Simulation summary

amorphous SiO<sub>2</sub> surface bearing 4.1 OH groups per nm², tris(dimethylamino)silane adsorbed, cell footprint 1.45 nm² by transition-state theory on HSE06-D3(BJ)//r2SCAN+rVV10 (remark: not checked against measurements; one patch of a glass that a learned potential made; the slab has a lower form) → Arrhenius E<sub>a</sub> for molecular desorption at 250 °C 1.23 eV, base-10 logarithm of the rate constant for desorption of the intact molecule in s⁻¹ at 150 °C 5.2, base-10 logarithm of the rate constant for desorption of the intact molecule in s⁻¹ at 250 °C 8.0, base-10 logarithm of the rate constant for desorption of the intact molecule in s⁻¹ at 350 °C 9.9, base-10 logarithm of the rate constant for desorption of the intact molecule in s⁻¹ at 450 °C 11.2
amorphous HfO<sub>2</sub> surface bearing 6.7 OH groups per nm², dimethylbis(methylcyclopentadienyl)hafnium adsorbed on a full inhibitor layer of (dimethylamino)trimethylsilane (bound by SiMe3(NMe2) + H* → SiC3H9* + C2H7N; 2.5 per nm²), cell footprint 1.19 nm² by transition-state theory on HSE06-D3(BJ)//r2SCAN+rVV10 (remark: not checked against measurements; one patch of a glass that a learned potential made; with estimated vibrations) → Arrhenius E<sub>a</sub> for molecular desorption at 250 °C 0.78 eV, base-10 logarithm of the rate constant for desorption of the intact molecule in s⁻¹ at 150 °C 9.0, base-10 logarithm of the rate constant for desorption of the intact molecule in s⁻¹ at 250 °C 10.8, base-10 logarithm of the rate constant for desorption of the intact molecule in s⁻¹ at 350 °C 12.0
β-Si<sub>3</sub>N<sub>4</sub>(0001) with mixed OH/NH termination (6.0 and 6.0 groups per nm², respectively), butanethiol adsorbed, cell footprint 1.50 nm² by transition-state theory on HSE06-D3(BJ)//r2SCAN+rVV10 (remark: not checked against measurements; the slab has a lower form) → Arrhenius E<sub>a</sub> for molecular desorption at 250 °C 0.53 eV, base-10 logarithm of the rate constant for desorption of the intact molecule in s⁻¹ at 150 °C 10.7, base-10 logarithm of the rate constant for desorption of the intact molecule in s⁻¹ at 250 °C 11.9, base-10 logarithm of the rate constant for desorption of the intact molecule in s⁻¹ at 350 °C 12.7
amorphous Al<sub>2</sub>O<sub>3</sub> surface bearing 7.2 OH groups per nm², MoCl5 adsorbed on a full inhibitor layer of trichloro(propyl)silane (bound by Si(nPr)Cl3 + H* → SiC3H7Cl2* + HCl; 2.7 per nm²), less one molecule per cell,, cell footprint 1.11 nm² by transition-state theory on r2SCAN+rVV10 (remark: not checked against measurements; one patch of a glass that a learned potential made; the slab has a lower form; with estimated vibrations) → Arrhenius E<sub>a</sub> for molecular desorption at 400 °C 1.37 eV, log10 of the pre-exponential for desorption of the adsorbed molecule without reaction, in s⁻¹, at 400 °C 18.4, base-10 logarithm of the rate constant for desorption of the intact molecule in s⁻¹ at 250 °C 5.1, base-10 logarithm of the rate constant for desorption of the intact molecule in s⁻¹ at 400 °C 8.1, base-10 logarithm of the rate constant for desorption of the intact molecule in s⁻¹ at 550 °C 10.0
TiN (100), bare, acetone adsorbed, cell footprint 1.16 nm² by transition-state theory on r2SCAN+rVV10 (remark: not checked against measurements) → Arrhenius E<sub>a</sub> for molecular desorption at 250 °C 1.27 eV, log10 of the pre-exponential for desorption of the adsorbed molecule without reaction, in s⁻¹, at 250 °C 18.9, base-10 logarithm of the rate constant for desorption of the intact molecule in s⁻¹ at 150 °C 3.7, base-10 logarithm of the rate constant for desorption of the intact molecule in s⁻¹ at 250 °C 6.6, base-10 logarithm of the rate constant for desorption of the intact molecule in s⁻¹ at 350 °C 8.6, base-10 logarithm of the rate constant for desorption of the intact molecule in s⁻¹ at 450 °C 10.0
clean W(110) surface, tris(cyclopentadienyl)lanthanum adsorbed, cell footprint 1.13 nm² by transition-state theory on r2SCAN+rVV10 (remark: crowded by its periodic images; the adsorbed molecule has a nearly broken bond) → Arrhenius E<sub>a</sub> for molecular desorption at 250 °C 3.73 eV, log10 of the pre-exponential for desorption of the adsorbed molecule without reaction, in s⁻¹, at 250 °C 19.5, base-10 logarithm of the rate constant for desorption of the intact molecule in s⁻¹ at 150 °C -24.9, base-10 logarithm of the rate constant for desorption of the intact molecule in s⁻¹ at 250 °C -16.4, base-10 logarithm of the rate constant for desorption of the intact molecule in s⁻¹ at 350 °C -10.6, base-10 logarithm of the rate constant for desorption of the intact molecule in s⁻¹ at 450 °C -6.5
clean Mo(110) surface, MoCl5 adsorbed on a full inhibitor layer of (dimethylamino)trimethylsilane (bound by SiMe3(NMe2) → SiC5H14N* + ½ H2; 2.0 per nm²), less one molecule per cell,, cell footprint 1.54 nm² by transition-state theory on rev-vdW-DF2//r2SCAN+rVV10 (remark: not checked against measurements; with estimated vibrations) → Arrhenius E<sub>a</sub> for molecular desorption at 400 °C 6.61 eV, base-10 logarithm of the rate constant for desorption of the intact molecule in s⁻¹ at 250 °C -45.7, base-10 logarithm of the rate constant for desorption of the intact molecule in s⁻¹ at 400 °C -31.4, base-10 logarithm of the rate constant for desorption of the intact molecule in s⁻¹ at 550 °C -22.4
amorphous TiO<sub>2</sub> surface bearing 4.1 OH groups per nm², H2O adsorbed on a full inhibitor layer of butanethiol (bound by BuSH + OH* → C4H9S* + H2O; 2.7 per nm²), cell footprint 1.46 nm² by transition-state theory on HSE06-D3(BJ)//r2SCAN+rVV10 (remark: r2SCAN+rVV10 missed its lab check on layers' densities and losses; one patch of a glass that a learned potential made) → Arrhenius E<sub>a</sub> for molecular desorption at 250 °C 0.62 eV, base-10 logarithm of the rate constant for desorption of the intact molecule in s⁻¹ at 150 °C 8.5, base-10 logarithm of the rate constant for desorption of the intact molecule in s⁻¹ at 250 °C 9.9, base-10 logarithm of the rate constant for desorption of the intact molecule in s⁻¹ at 350 °C 10.9, base-10 logarithm of the rate constant for desorption of the intact molecule in s⁻¹ at 450 °C 11.5
clean Ru(0001) surface, bis(ethylcyclopentadienyl)ruthenium adsorbed on a full inhibitor layer of pentanenitrile (bound by BuCN → C5H8N* + ½ H2; 2.5 per nm²), less one molecule per cell,, cell footprint 1.57 nm² by transition-state theory on rev-vdW-DF2//r2SCAN+rVV10 (remark: not checked against measurements; with estimated vibrations) → Arrhenius E<sub>a</sub> for molecular desorption at 250 °C 1.01 eV, base-10 logarithm of the rate constant for desorption of the intact molecule in s⁻¹ at 150 °C 6.4, base-10 logarithm of the rate constant for desorption of the intact molecule in s⁻¹ at 250 °C 8.8, base-10 logarithm of the rate constant for desorption of the intact molecule in s⁻¹ at 350 °C 10.3
clean Cu(111) surface, benzotriazole adsorbed, cell footprint 0.88 nm² by transition-state theory on rev-vdW-DF2//r2SCAN+rVV10 (remark: this method missed its lab check on desorption) → Arrhenius E<sub>a</sub> for molecular desorption at 250 °C 0.69 eV, base-10 logarithm of the rate constant for desorption of the intact molecule in s⁻¹ at 150 °C 9.1, base-10 logarithm of the rate constant for desorption of the intact molecule in s⁻¹ at 250 °C 10.7, base-10 logarithm of the rate constant for desorption of the intact molecule in s⁻¹ at 350 °C 11.8, base-10 logarithm of the rate constant for desorption of the intact molecule in s⁻¹ at 450 °C 12.5
AlN(0001), with NH2 on three in four of the top Al atoms and NH3 on the rest, 3-hexyne adsorbed, 1.00 nm² cell by transition-state theory on ωB97M-V//r2SCAN+rVV10 (remark: not checked against measurements; the polar slab has an unscreened field) → Arrhenius E<sub>a</sub> for molecular desorption at 250 °C 0.49 eV, base-10 logarithm of the rate constant for desorption of the intact molecule in s⁻¹ at 150 °C 10.9, base-10 logarithm of the rate constant for desorption of the intact molecule in s⁻¹ at 250 °C 12.0, base-10 logarithm of the rate constant for desorption of the intact molecule in s⁻¹ at 350 °C 12.7
NiAl (110), bare, MoO2Cl2 adsorbed, cell footprint 0.92 nm² by transition-state theory on rev-vdW-DF2//r2SCAN+rVV10 (remark: not checked against measurements; a structure isn't fully relaxed) → Arrhenius E<sub>a</sub> for molecular desorption at 250 °C 2.29 eV, base-10 logarithm of the rate constant for desorption of the intact molecule in s⁻¹ at 150 °C -8.8, base-10 logarithm of the rate constant for desorption of the intact molecule in s⁻¹ at 250 °C -3.5, base-10 logarithm of the rate constant for desorption of the intact molecule in s⁻¹ at 350 °C 0.0, base-10 logarithm of the rate constant for desorption of the intact molecule in s⁻¹ at 450 °C 2.5